Simulation summary

We ran PBEsol ΔSCF on r2SCAN+rVV10 geometries on an I atom (bonded to Si of the surface) of reacted HfI4 (split into HfI2 (on Ni and Si), I (on Ni) and I (on Si)) on NiSi(010) (clean surface, Pnma indexing, b = shortest axis) (adsorbate coverage of 0.89 per nm²) (remark: not checked against measurements; the thin slab distorts; the surface is metastable, as it has a lower form; other products may be lower) and found that its core-level I 3d5/2 binding-energy shift (relative to I bonded to Hf in gaseous HfI4, after adding the adsorbate-free surface's work function) is -2.29 eV.
We ran r2SCAN+rVV10 on the band of the antisymmetric deformation of CH3 bonded to Al and Mo (mixed with the antisymmetric deformation of CH3 bonded to Al; the higher in wavenumber of 2 such; one mode per cell) at the reacting site after the step AlMe3 → AlMe2* + Me* on adsorbate-free Mo(110) (A<sub>cell</sub> = 1.1 nm²) (remark: such values missed their lab check in r2SCAN+rVV10; the product may have lower forms) and found that its harmonic wavenumber is 1421 cm-1 and its harmonic wavenumber with D in place of H is 1029 cm-1.
When a Zn atom (neighbours O at 1.89, 2.00 and 2.07 Å; H at 1.56 Å; nearest metal Zn at 2.71 Å; 1.56 Å from the defect) at an O vacancy holding one H (charge -1; as H on metal; the missing O was bonded to 2 In and 1 Zn; nearest metals In at 1.8 Å, In at 1.9 Å, Zn at 2.2 Å, Ga at 3.3 Å and Zn at 3.5 Å) in a-InGaZnO<sub>4</sub> model prepared by cooling at 3 K/ps is calculated with r2SCAN meta-GGA (remark: not checked against measurements; a learned potential made the glass; it may ionize in a larger cell; metals trap two of the electrons, and in HSE06 such forms are almost never as stable as charge +1; without the cell's charged background, about 0.2 eV higher per unit of positive charge; with the core hole its sign may differ), the initial-state Zn 1s binding-energy shift (relative to its element's mean in the defect-free film) is 0.56 eV and the initial-state Zn 1s binding-energy shift (relative to the same atom without the defect) is 0.50 eV.
We ran BEEF-vdW on rev-vdW-DF2 geometries on an ordered monolayer of the carboxylic acid C13H26O2 (R-COOH → RCOO* + H*, R = dodecyl, H* on a surface anion) on bare rutile SnO2(110) (remark: this kind of calculation missed its lab check; sensitive to the slab's thickness; at one density or more, not every molecule is bonded to the surface; at one density or more, protons moved, so the layer isn't quite the equation's product) and found that its packing density with the lowest energy per molecule (out of 2.33, 3.11 and 4.66) is 2.33 molecules/nm².